the reaction HCO* → CO* + H* on N/Ti-terminated TiN(100) by rev-vdW-DF2 (remark: not checked against measurements) => energy of reaction with all species adsorbed separately 0.37 eV
V_O in a-In-Ga-Zn-O (In:Ga:Zn = 3:1:1), S3 (168-atom structural model) by DFT-r2SCAN (remark: a learned potential made the glass; not checked against measurements) => percolation threshold energy for long-range hopping above the most stable site, charge state +2 1.32 eV
asymmetric 29° grain boundary (3 -1 0)/(-1 1 0) in δ-Ni2Si by RPBE (remark: not checked against measurements; may depend on the cell's size) => EGB 0.81 J/m^2
diamond cubic Si (Fd-3m), B on Si's site next to interstitial Ni, net spin 1 μB at charge 0 and 0 μB at charge -1 by HISS (remark: such values missed their lab check) => vertical emission energy for radiative electron capture at charge state 0 0.33 eV, vertical optical ionization energy, electron to the conduction band, initial charge state -1 0.70 eV, Eem for hole capture at q = -1 (vertical, if radiative) 0.72 eV, Franck-Condon photoionization energy for hole release from charge 0 1.09 eV
AlN(0001) with 75% of the surface Al atoms bearing NH₂ and 25% bearing NH₃, reaction N-H* + MoCl5 → N-MoCl4* + HCl, 1.00 nm² surface unit cell by r2SCAN+rVV10 (remark: this method missed its lab check on barriers; a lower path may exist; a proton moves first, over the path's highest saddle; the polar slab has an unscreened field) => transition-state energy of a proton's move on adsorption (relative to the separated reactants) -0.19 eV
vacuum-separated ZrO₂ (010) slab containing 6 cation planes and constructed from the non-centrosymmetric orthorhombic structure (space group Pca2_1), unpassivated surfaces, 1×2 lateral cell, c as the polar axis by one-shot HSE06 on r2SCAN+rVV10 orbitals and geometries (remark: not checked against measurements; the k-mesh can miss a band edge) => surface ionization potential on the side where the vacuum level lies higher 8.82 eV, ionization energy (IE) on the side with the lower vacuum energy 8.12 eV, electron affinity χ on the side with the higher vacuum level 3.55 eV, electron affinity relative to the lower of the film's two vacuum levels 2.85 eV, theoretical band gap (counting any surface states) 5.27 eV
MgAl₂O₄ spinel, Mo_Al defect by DFT-HSE06 => zero-phonon line for electron capture in charge state +1 3.92 eV, Franck–Condon relaxation energy on electron trapping by the +1 charge state 1.11 eV, average phonon energy for electron capture in charge state +1 90 meV, Huang–Rhys factor (lower bound) for electron capture in the +1 charge state 12.3, classical ΔEb for nonradiative electron capture at charge +1 1.79 eV, emission peak energy for radiative electron capture in charge state +1 2.82 eV
(0001) face of ruthenium with 25% of its hcp hollows filled by oxygen in a 2×2 superstructure, C atom (bonded to 2 H, O and C) of intact adsorbed EtOH, adsorbate coverage of 0.99 per nm² by r2SCAN ΔSCF on r2SCAN+rVV10 geometries (remark: not checked against measurements) => core-level C 1s binding-energy shift (relative to C bonded to 2 H, O and C in gaseous EtOH, after adding the adsorbate-free surface's work function) -0.70 eV, initial-state part of the C 1s shift (relative to C bonded to 2 H, O and C in gaseous EtOH, after adding the adsorbate-free surface's work function) 1.47 eV, final-state (screening) part of the C 1s shift (relative to C bonded to 2 H, O and C in gaseous EtOH, after adding the adsorbate-free surface's work function) -2.17 eV
Cu (Fm3̄m), Si_Cu–Cl_Cu defect pair, supercell size: 108 sites by DFT-r2SCAN => distance between the silicon and chlorine atoms in the most energetically favorable arrangement found 3.75 Å
aq. reaction producing SiHF₂(OGeH₃) + H₂O from SiHF₂(GeH₃) + H₂O₂, solutes in molecular (undissociated) form, 1 M in pure water, implicit solvation only by PBE0-D3(BJ)/SMD//B3LYP-D4 (remark: checked against only a few measurements) => Gibbs free energy of reaction at 25 °C -459.5 kJ mol⁻¹
oxygen vacancy in amorphous In–Ga–O (In:Ga = 1:2), S5 (180-atom structural model) by DD-PBE0 (remark: a learned potential made the glass; not checked against measurements; the highest saddle's energy is only estimated) => percolation threshold energy for long-range hopping above the most stable site, charge state +2 1.27 eV
the gas-phase dissociative ionization e⁻ + NiCl(NH2) → NiCl⁺ + NH2 + 2 e⁻ by r2SCAN-D4//ωB97X-D3(BJ) (remark: not checked against measurements) => reaction threshold energy from thermochemistry at 0 K 12.26 eV
gas-phase reaction CH3NCNCH3 → CH3NC + CH3N by CCSD(T)//PBE0-D3(BJ) (remark: not checked against measurements) => heat of reaction, ΔH, at 298 K 316.0 kJ mol⁻¹
α-quartz SiO2(0001) with 9.7 geminal silanols per nm², after adsorbing 4.2 HCl per nm², 1.44 nm² cell by HSE06//r2SCAN+rVV10 => E_vac(modified) − E_vac(unmodified), each relative to the potential deep in the slab 0.80 eV
otherwise H-covered Si(001) with a (2×1) reconstruction, reaction SnCl4(g) → SnCl3* + Cl* (dissociative adsorption) at the two atoms of one dimer (bare Ge and bare Ge), surface cell area 2.36 nm² by r2SCAN+rVV10 => zero-point correction to ΔE_rxn, from the separated reactants to the product 0.03 eV
aqueous B–N hydrolysis (cluster: B(OH)₂-NHSiH₃, model for: SiBN, reagent: H2O, assisting species: H₃PO₄), extra explicit waters: 3, etchant: 1 M, mechanism: associative by ωB97M-V/C-PCM//B3LYP-D4 (remark: this method missed its lab check) => maximum Gibbs energy rise from the reactants or any minimum to a later transition state at 25 °C 72.3 kJ mol⁻¹, log10 of the Eyring rate constant per bond (s⁻¹) at 25 °C and 1 M etchant 0.1
AuCu3-type YIn₃ (Pm3̄m), orientation-averaged, single crystal, diffuse surface scattering (p = 0) by r2SCAN with spin–orbit coupling + a Boltzmann size-effect model (remark: not checked against measurements; its bulk resistivity comes from a calculation that missed its lab check) => thin-film resistivity at 295 K and 5 nm thickness 25.3 micro-ohm cm, thin-film resistivity at 295 K and 10 nm thickness 19.8 micro-ohm cm, thin-film resistivity at 295 K and 20 nm thickness 16.9 micro-ohm cm, thin-film resistivity at 295 K and 50 nm thickness 15.2 micro-ohm cm
gaseous NbMe4⁻, triplet, anion of: tetramethylniobium by ωB97X-D3(BJ) => E_ZPE 3.664 eV
Hf₃Cu₄Si₂ (P6̄2m), cell and coordinates from the r²SCAN meta-GGA by DFT-PBEsol => average carrier speed at the Fermi level 3.11 ×10⁵ m/s
low-density a-InGaZnO₄ model with ρ = 5.53 g·cm⁻³, H atom (of a hydroxyl; nearest O at 0.967 and 2.46 Å; its O has Ga at 1.98 Å (which has 5 O), Zn at 2.04 Å (5 O), Ga at 2.26 Å (5 O)) at interstitial H (charge +1; as a hydroxyl; nearest metals Zn at 2.4 Å, Ga at 2.6 Å, Ga at 2.6 Å, In at 3.1 Å and Zn at 3.2 Å) by LAK on r2SCAN geometries (remark: such values missed their lab check, which had only other elements; a learned potential made the glass) => ²H NMR quadrupolar coupling parameter C_Q 0.298 MHz, EFG tensor asymmetry 0.03
reaction TiCl₄(g) + SiH₄(g) → Ti(SiH₃)Cl₃(g) + HCl(g) by ωB97X-D3(BJ) => length of the newly formed Ti–Si bond in the first product 2.51 Å, Mayer bond index for the Ti-Si bond formed in the first product 0.97, Ti Hirshfeld charge (first product) 0.35 e, length of the newly formed H–Cl bond in the second product 1.28 Å, Mayer bond order (MBO) of the newly formed H–Cl bond in the second product 0.99
substrate-free 1L 2H-WS₂ with one H adatom by r2SCAN+rVV10 (remark: the same atoms are lower as another defect; such values missed their lab check) => (0/+1) defect level above the top of the valence band 1.03 eV, (0/+1) defect level below the bottom of the conduction band 0.94 eV, CTL (+1/0) w.r.t. vacuum -4.92 eV
gas-phase dissociative electron attachment e⁻ + WPhF5 → WF5⁻ + Ph by ωB97M-V//ωB97X-D3(BJ) (remark: not checked against measurements) => reaction threshold energy from thermochemistry at 0 K 0.03 eV
beta-Si3N4 (P63/m), C on Si's site next to Hf on Si's site, charge -1, C1 but nearly Cs symmetry, local vibrational mode: the only one, mainly a stretch of N-C by DFT-r2SCAN => harmonic isotopic shift Δν relative to ¹²C on ¹³C labeling of the defect's C atom -26.7 cm-1, isotopic shift in harmonic frequency on replacing ¹⁴N with ¹⁵N at a site 1.38 Å from the defect's C -16.4 cm-1
wurtzite AlN co-doped with Ca (4.17% of cation sites) and V (2.08% of cation sites), fully relaxed, single Al₄₅Ca₂VN₄₈ SQS by DFT-r2SCAN (remark: the same calculation in r2SCAN+rVV10 missed its lab check) => in-plane optical dielectric constant (perpendicular to c) 4.43, high-frequency relative permittivity ε∞ along c 4.66
bare bixbyite In2O3(111), reaction In(acac)3* + 3 H* (on O) → In vacancy holding 3 H + In(acac)3(g) at a top In atom (originally bonded to 5 O), 1.78 nm² cell by r2SCAN+rVV10 (remark: not checked against measurements; a state may be metastable; crowded by its periodic images) => ΔE_des of the etch product 3.45 eV
Pd₂Si (P6̄2m), at stoichiometry by RPBE + transition-state theory with r2SCAN vibrations (remark: the same calculation in r2SCAN missed its lab check on diffusion in compounds; the crystal distorts easily, so it may depend on the cell; a lower path may exist) => activation energy for net-transport (non-tracer) diffusion of Si along the c axis at 300 °C 0.47 eV
adsorbed SiH₂Cl on the Si-terminated (011) surface of MnP-type RhSi (axis convention b < a < c) by rev-vdW-DF2 (remark: this method missed its lab check; some starts fell apart, so it may be short-lived) => formation energy relative to SiH₄(g), HCl(g) and H₂(g) -2.17 eV
OH-terminated wurtzite ZnO(0001) with a bridging hydroxyl density of 5.6 nm⁻², (dimethylamino)trimethylsilane adsorbed, supercell area 1.08 nm², p_gas = 10 Pa by transition-state theory on HSE06-D3(BJ)//r2SCAN+rVV10 (remark: not checked against measurements; includes a rearrangement of the surface; the polar slab has an unscreened field) => base-10 logarithm of the equilibrium fractional coverage of the intact adsorbate at 250 °C, without reactions -6.8
CaTiO₃ in the perovskite structure with 2 La and 2 Al substituting for Ca and Ti, respectively, per 8 f.u., single SQS, zero stress, space group P1, pseudocubic axes with a ≤ b ≤ c by r2SCAN+rVV10 (remark: not checked against measurements; the perovskite cell's tilts and polarity may come from its cation order; includes local shifts around the defects) => avg. Ti polar shift ∥ a 0.010 Å, polar displacement parallel to b averaged over titanium sites 0.021 Å, mean Ti polar displacement along the c axis 0.032 Å
AlSb (F-43m), slip by 1/2[1-10] on (110) by LDA on r2SCAN geometries (remark: not checked against measurements) => unstable SFE with both in-plane and out-of-plane relaxation 912 mJ/m²
Pd₅Ga₃ (Pbam), at the r2SCAN equilibrium geometry, lattice constants ordered c < a < b by r2SCAN with spin–orbit coupling + Boltzmann transport with a constant relaxation time (remark: the same calculation in r2SCAN missed its lab check on Hall coefficients for a constant mean free path; a component's sign depends on the scattering that is assumed) => ordinary Hall effect (OHE) coefficient in a weak a-axis magnetic field at 295 K (negative for electrons) 0.601 ×10⁻¹⁰ m³/C, ordinary Hall coefficient R0 at 295 K in a weak field parallel to b (negative for electron-like carriers) 0.964 ×10⁻¹⁰ m³/C, ordinary weak-field Hall coefficient at 295 K with the field along the c axis (negative for electron-like carriers) -1.70 ×10⁻¹⁰ m³/C, ordinary Hall coefficient R0 in the weak-field limit at 295 K, averaged over directions (negative for electron-like carriers) -0.045 ×10⁻¹⁰ m³/C